DFT results

## NbO5V (Pmc21)
PBE0 results
calculated energy gap: 3.46 eV

## Ga3In2N6Sc (Pm)
DFT (PBE) results
cell parameter a: 5.859 Å
length of lattice vector b: 3.374 Å
cell parameter along the c axis: 8.300 Å
ρ: 5.746 g/cm3
mean distance to the closest neighbouring atom: 2.020 Å
mean Sc–neighbor distance (4 nearest neighbors): 2.097 Å

## Bi2GeTe4 (R-3m), isolated sheet, 1 layer
HSE03 results
electron affinity (EA): 4.16 eV

## GeSi3Sn2 (Cm)
PW91 results
atomic volume: 25.9 Å³ per atom

## NbO5Ta (P2/m), phosphorus replacing oxygen (site 2 of 6), 1 in 20
DFT (PBEsol) results
cell parameter a: 5.699 Å
length of lattice vector b: 3.625 Å
cell parameter along the c axis: 12.10 Å
average distance from the dopant site to its 2 nearest neighbors: 2.478 Å
volumetric strain based on volume per atom: 2.678 %

## (0 1 0) GeN4SiSn surface (P21/m), 4.7 Å film
HSE03 results
electron affinity (EA): 5.55 eV

## SeS5 (C2)
PBE+D3(BJ) results
mean Se–neighbor distance (2 nearest neighbors): 2.258 Å
mean S–neighbor distance (2 nearest neighbors): 2.120 Å

## SSe7Sn3Zr (Cm)
PET-MAD-S 1.6+D3(BJ) (machine-learned potential) results
atomic volume: 25.7 Å³ per atom

## GeSi2O6 (C2), neutral Ge vacancy, 36-atom cell, from the pure elements
r2SCAN meta-GGA results
E_f: 13.12 eV

## anatase TiO2 (I41/amd), (110) surface, 6.7 Å film
DFT (PBE) results
remark: doubtful: it includes the strain energy of another functional's geometry
specific surface energy: 1.20 J/m^2
observed: TiO2 (anatase, I41/amd): mean surface energy = 0.74 J/m² (anhydrous surface)

## TaMoS4 (P-6m2), under -1.2% of biaxial strain in the (0001) plane
PBE+D3(BJ) results
cell parameter a: 3.188 Å
cell parameter along the c axis: 12.05 Å

## (11-20) AlCu2GaO4 surface (P-3m1), 5.9 Å film
r2SCAN+D3(BJ)-ATM results
calculated lowest direct bandgap: 1.321 eV

## GeSiSn (P3m1)
DFT (PBEsol) results
cell parameter a: 4.141 Å
cell parameter along the c axis: 20.55 Å

## Al2GaInN4 (Cm), carbon replacing nitrogen (site 1 of 8), 1 in 16
DFT (PBEsol) results
remark: doubtful
total magnetic moment per cell: 0.125 μB
highest spin magnetic moment among all atomic sites: 0.036 μB

## (0001) corundum-type indium oxide surface (R-3c), 7.4 Å film
RPBE results
ionization energy: 6.55 eV
observed: In2O3 (Ia-3): ionisation energy = 8.15 eV

## TiW2CN2 (P-6m2), (11-20) surface, 8.6 Å film
DFT (PBE) results
calculated energy gap: 0.00 eV